Computed values

formula	space group	functional	ρ$_{calc}$ [g/cm³]	mean nearest-neighbor separation [Å]	lattice parameter a [Å]	average distance from the As site to its 9 nearest neighbors [Å]
Zr3As4	I-43d	r2SCAN	6.993	2.788	8.166	2.910